First-principles data

SiO₂(101) (α-cristobalite, 4.9 single silanols/nm²), band of the O-H stretch of weakly hydrogen-bonded OH bonded to Si (one mode per cell) at the reacting site after the step Mo(CO)6 → Mo(CO)5* + CO, lateral cell size 1.6 nm² | DFT (PBEsol) (remark: the product may have lower forms) | mean bond distance of the stretching bonds 0.973 Å